DFT results

According to HSE06 on r²SCAN geometries, an In atom (bonded to 5 O; to 6 O without the defect; 2.10 Å from the defect) at an O vacancy (charge 0; the missing O was bonded to 3 In; nearest metals In at 1.6 Å, In at 1.9 Å, In at 2.1 Å, In at 3.6 Å and In at 3.6 Å) in a-InZnO (In:Zn = 5:1) (remark: such values missed their lab check, which had only other elements; a learned potential made the glass) has a ¹¹⁵In nuclear quadrupole coupling constant (C_Q) of -269 MHz.
According to HSE06 on r²SCAN geometries, an In atom (bonded to 5 O; 2.78 Å from the defect) at an O vacancy (charge +2; the missing O was bonded to 3 In and 1 Zn; nearest metals Zn at 2.1 Å, In at 2.5 Å, In at 2.6 Å, In at 2.8 Å and Zn at 3.1 Å) in amorphous In-Ga-Zn oxide (In:Ga:Zn = 5:1:3) (remark: such values missed their lab check, which had only other elements; a learned potential made the glass; includes a lasting rearrangement of the glass) has a ¹¹⁵In nuclear quadrupole coupling constant (C_Q) of -145 MHz.
According to r²SCAN, an In atom (with a share of the trapped electrons; neighbours O at 2.13, 2.14, 2.37 and 2.54 Å; nearest metal In at 2.88 Å; 3.0 Å from the defect) at interstitial H (charge -1; as a hydroxyl; nearest metals Zn at 2.4 Å, Zn at 2.6 Å, Ga at 2.7 Å, In at 2.7 Å and In at 3.0 Å) in amorphous In-Ga-Zn-O (In:Ga:Zn = 3:2:1) (remark: such values missed their lab check, which had only other elements; a learned potential made the glass; metals trap two of the electrons, and in HSE06 such forms are almost never as stable as charge +1; includes a lasting rearrangement of the glass) has a ¹¹⁵In nuclear quadrupole coupling constant (C_Q) of 455 MHz and an asymmetry parameter of the nuclear quadrupole interaction of 0.60.
At the LAK on r²SCAN geometries level, an In atom (bonded to 5 O at 2.05 to 2.26 Å) in amorphous In-Ga-Zn oxide (In:Ga:Zn = 1:1:4) (defect-free, quenched sample 5) (remark: such values missed their lab check, which had only other elements; a learned potential made the glass; the sign means little, as η is near 1) shows a ¹¹⁵In nuclear quadrupole coupling constant (C_Q) of -136 MHz.
According to r²SCAN with semicore states, an In atom (bonded to 6 O at 2.07 to 2.48 Å) in amorphous In-Ga-Zn-O (In:Ga:Zn = 10:1:1) (quenched structure 7, no defects) (remark: such values missed their lab check, which had only other elements; a learned potential made the glass) has a ¹¹⁵In nuclear quadrupole coupling constant (C_Q) of -324 MHz.
At the HSE06 on r²SCAN geometries level, an In atom (bonded to 6 O; 3.64 Å from the defect) at an O vacancy with one H 3.2 Å away (charge -1; as H on metal; the missing O was bonded to 1 In and 2 Ga; the metals nearest to the vacant site are In at 1.7 Å, Ga at 1.7 Å, Ga at 2.2 Å, Ga at 2.6 Å and Ga at 3.5 Å) in a-InGaO (In:Ga = 1:1) (remark: such values missed their lab check, which had only other elements; a learned potential made the glass; metals trap two of the electrons, and in HSE06 such forms are almost never as stable as charge +1; includes a lasting rearrangement of the glass) shows a ¹¹⁵In nuclear quadrupole coupling constant (C_Q) of 321 MHz.
At the r²SCAN level, an In atom (bonded to 5 O; 2.79 Å from the defect) at two interstitial H from a split H2 (charge 0; as one H on metal and a hydroxyl; the metals nearest to either H are In at 1.7 Å, Zn at 2.4 Å, Zn at 2.4 Å, In at 2.8 Å and Zn at 3.4 Å) in low-density amorphous InGaZnO<sub>4</sub> (4.75 g/cm³) (remark: such values missed their lab check, which had only other elements; a learned potential made the glass; the structure isn't a minimum in HSE06) shows a ¹¹⁵In nuclear quadrupole coupling constant (C_Q) of -240 MHz and an asymmetry parameter of the nuclear quadrupole interaction of 0.64.
At the LAK on r²SCAN geometries level, an In atom (neighbours O at 2.05, 2.11, 2.18 and 2.23 Å; H at 1.71 Å; nearest metal Ga at 3.21 Å; 1.71 Å from the defect) at an O vacancy holding one H (charge -1; as H on metal; the missing O was bonded to 2 In and 1 Ga; nearest metals In at 1.6 Å, Ga at 1.8 Å, In at 2.5 Å, Ga at 3.1 Å and Ga at 3.3 Å) in amorphous In-Ga oxide (In:Ga = 1:2) (remark: such values missed their lab check, which had only other elements; a learned potential made the glass; metals trap two of the electrons, and in HSE06 such forms are almost never as stable as charge +1) shows a ¹¹⁵In nuclear quadrupole coupling constant (C_Q) of -356 MHz and an asymmetry parameter of the nuclear quadrupole interaction of 0.30.
At the LAK on r²SCAN geometries level, an In atom (bonded to 6 O; 3.94 Å from the defect) at interstitial H (charge -1; as a hydroxyl; nearest metals In at 2.5 Å, In at 2.6 Å, In at 2.7 Å, In at 2.9 Å and In at 3.0 Å) in glassy In<sub>2</sub>O<sub>3</sub> (remark: such values missed their lab check, which had only other elements; a learned potential made the glass; it may ionize in a larger cell; metals trap two of the electrons, and in HSE06 such forms are almost never as stable as charge +1; the sign means little, as η is near 1) shows a ¹¹⁵In nuclear quadrupole coupling constant (C_Q) of -140 MHz.
According to LAK on r²SCAN geometries, an In atom (bonded to 5 O; to 6 O without the defect; 2.42 Å from the defect) at an O vacancy (charge 0; the missing O was bonded to 3 In and 1 Zn; nearest metals In at 1.9 Å, Zn at 2.3 Å, In at 2.4 Å, In at 2.5 Å and Zn at 2.8 Å) in amorphous In-Ga-Zn oxide (In:Ga:Zn = 2:1:3) (remark: such values missed their lab check, which had only other elements; a learned potential made the glass; it may ionize in a larger cell) has a ¹¹⁵In nuclear quadrupole coupling constant (C_Q) of 171 MHz.
At the LAK on r²SCAN geometries level, an In atom (bonded to 6 O at 2.09 to 2.32 Å) in amorphous In-Ga oxide (In:Ga = 2:1) (defect-free, quenched sample 5) (remark: such values missed their lab check, which had only other elements; a learned potential made the glass; the sign means little, as η is near 1) shows a ¹¹⁵In nuclear quadrupole coupling constant (C_Q) of -197 MHz.
At the r²SCAN level, an In atom (bonded to 5 O; 3.81 Å from the defect) at interstitial H (charge +1; as a hydroxyl; nearest metals Zn at 2.5 Å, Zn at 2.5 Å, Zn at 2.5 Å, Zn at 2.6 Å and Zn at 2.8 Å) in amorphous In-Ga-Zn-O (In:Ga:Zn = 5:1:6) (remark: such values missed their lab check, which had only other elements; a learned potential made the glass; includes a lasting rearrangement of the glass) shows a ¹¹⁵In nuclear quadrupole coupling constant (C_Q) of 185 MHz and an asymmetry parameter of the nuclear quadrupole interaction of 0.40.
At the r²SCAN level, an In atom (bonded to 5 O; to 6 O without the defect; 3.34 Å from the defect) at interstitial H (charge +1; as a hydroxyl; nearest metals In at 2.6 Å, In at 2.6 Å, In at 2.6 Å, Ga at 2.7 Å and In at 2.8 Å) in amorphous In-Ga-Zn-O (In:Ga:Zn = 3:1:1) (remark: such values missed their lab check, which had only other elements; a learned potential made the glass; includes a lasting rearrangement of the glass) shows a ¹¹⁵In nuclear quadrupole coupling constant (C_Q) of -324 MHz and an asymmetry parameter of the nuclear quadrupole interaction of 0.72.
At the r²SCAN level, an In atom (bonded to 6 O; 3.58 Å from the defect) at an O vacancy with one H 3.7 Å away (charge -1; as H on metal; the missing O was bonded to 1 In and 2 Zn; the metals nearest to the vacant site are Zn at 1.7 Å, In at 1.8 Å, Zn at 1.8 Å, Zn at 3.0 Å and In at 3.4 Å) in a-InZnO (In:Zn = 2:1) (remark: such values missed their lab check, which had only other elements; a learned potential made the glass; it may ionize in a larger cell; metals trap two of the electrons, and in HSE06 such forms are almost never as stable as charge +1) shows a ¹¹⁵In nuclear quadrupole coupling constant (C_Q) of -151 MHz and an asymmetry parameter of the nuclear quadrupole interaction of 0.40.
According to LAK on r²SCAN geometries, an In atom (bonded to 5 O; to 6 O without the defect; 2.67 Å from the defect) at an O vacancy (charge +2; the missing O was bonded to 3 In and 1 Zn; nearest metals Zn at 2.4 Å, In at 2.4 Å, In at 2.5 Å, In at 2.7 Å and In at 2.9 Å) in amorphous In-Ga-Zn oxide (In:Ga:Zn = 1:3:6) (remark: such values missed their lab check, which had only other elements; a learned potential made the glass; includes a lasting rearrangement of the glass) has a ¹¹⁵In nuclear quadrupole coupling constant (C_Q) of 250 MHz.
At the LAK on r²SCAN geometries level, an In atom (bonded to 5 O; to 6 O without the defect; 2.29 Å from the defect) at an O vacancy (charge +2; the missing O was bonded to 3 In; nearest metals In at 2.2 Å, In at 2.3 Å, In at 2.4 Å, Ga at 3.6 Å and Ga at 3.8 Å) in a-InGaO (In:Ga = 3:1) (remark: such values missed their lab check, which had only other elements; a learned potential made the glass; includes a lasting rearrangement of the glass) shows a ¹¹⁵In nuclear quadrupole coupling constant (C_Q) of 166 MHz.
According to LAK on r²SCAN geometries, an In atom (with a share of the trapped electrons; neighbours O at 2.14, 2.14, 2.22 and 2.52 Å; nearest metal Zn at 2.61 Å; 2.33 Å from the defect) at an O vacancy holding one H (charge -1; as H on metal; the missing O was bonded to 3 In; nearest metals In at 2.1 Å, In at 2.2 Å, In at 2.3 Å, Zn at 3.1 Å and Zn at 3.2 Å) in a-InZnO (In:Zn = 1:1) (remark: such values missed their lab check, which had only other elements; a learned potential made the glass; it may ionize in a larger cell; metals trap two of the electrons, and in HSE06 such forms are almost never as stable as charge +1) has a ¹¹⁵In nuclear quadrupole coupling constant (C_Q) of -322 MHz and an asymmetry parameter of the nuclear quadrupole interaction of 0.62.
According to HSE06 on r²SCAN geometries, an In atom (bonded to 6 O; 3.05 Å from the defect) at interstitial H (charge -1; as a hydroxyl; nearest metals In at 2.4 Å, In at 2.5 Å, Zn at 2.6 Å, Zn at 2.8 Å and In at 3.0 Å) in a-InZnO (In:Zn = 1:3) (remark: such values missed their lab check, which had only other elements; a learned potential made the glass; it may ionize in a larger cell; metals trap two of the electrons, and in HSE06 such forms are almost never as stable as charge +1) has a ¹¹⁵In nuclear quadrupole coupling constant (C_Q) of 211 MHz.
According to HSE06 on r²SCAN geometries, an In atom (bonded to 5 O; 3.05 Å from the defect) at an O vacancy holding two H (charge 0; as two H on metals; the missing O was bonded to 2 In and 2 Zn; nearest metals Zn at 1.9 Å, In at 2.2 Å, In at 2.5 Å, Zn at 2.7 Å and Zn at 3.6 Å) in amorphous In-Zn oxide (In:Zn = 1:5) (remark: such values missed their lab check, which had only other elements; a learned potential made the glass) has a ¹¹⁵In nuclear quadrupole coupling constant (C_Q) of 368 MHz.
At the r²SCAN with semicore states level, an In atom (bonded to 5 O at 2.08 to 2.25 Å) in a-InZnO (In:Zn = 1:2) (quenched structure 5, no defects) (remark: such values missed their lab check, which had only other elements; a learned potential made the glass) shows a ¹¹⁵In nuclear quadrupole coupling constant (C_Q) of 281 MHz.
According to LAK on r²SCAN geometries, an In atom (bonded to 5 O; 2.86 Å from the defect) at interstitial H (charge -1; as a hydroxyl; nearest metals Zn at 2.4 Å, In at 2.5 Å, Zn at 2.7 Å, In at 2.9 Å and In at 3.0 Å) in amorphous In-Ga-Zn-O (In:Ga:Zn = 2:1:2) (remark: such values missed their lab check, which had only other elements; a learned potential made the glass; it may ionize in a larger cell; metals trap two of the electrons, and in HSE06 such forms are almost never as stable as charge +1) has a ¹¹⁵In nuclear quadrupole coupling constant (C_Q) of 135 MHz.
At the r²SCAN level, an In atom (bonded to 5 O; 3.59 Å from the defect) at an O vacancy (charge 0; the missing O was bonded to 2 In and 2 Ga; nearest metals In at 1.9 Å, Ga at 1.9 Å, Ga at 2.4 Å, In at 2.4 Å and In at 3.6 Å) in amorphous In-Ga-Zn-O (In:Ga:Zn = 2:3:1) (remark: such values missed their lab check, which had only other elements; a learned potential made the glass) shows a ¹¹⁵In nuclear quadrupole coupling constant (C_Q) of 290 MHz and an asymmetry parameter of the nuclear quadrupole interaction of 0.50.
According to LAK on r²SCAN geometries, an In atom (bonded to 5 O; to 6 O without the defect; 2.35 Å from the defect) at an O vacancy (charge +2; the missing O was bonded to 2 In, 1 Ga and 1 Zn; nearest metals In at 2.3 Å, In at 2.5 Å, Ga at 2.5 Å, Zn at 2.5 Å and In at 3.3 Å) in amorphous In-Ga-Zn oxide (In:Ga:Zn = 1:2:1) (remark: such values missed their lab check, which had only other elements; a learned potential made the glass) has a ¹¹⁵In nuclear quadrupole coupling constant (C_Q) of 301 MHz.
At the LAK on r²SCAN geometries level, an In atom (bonded to 5 O and 1 H; to 6 O without the defect; 2.30 Å from the defect) at an O vacancy holding one H (charge +1; as H on metal; the missing O was bonded to 1 In, 2 Ga and 1 Zn; nearest metals Ga at 1.8 Å, In at 2.3 Å, Ga at 2.8 Å, Zn at 2.9 Å and Zn at 3.2 Å) in amorphous In-Ga-Zn-O (In:Ga:Zn = 1:4:1) (remark: such values missed their lab check, which had only other elements; a learned potential made the glass) shows a ¹¹⁵In nuclear quadrupole coupling constant (C_Q) of -318 MHz.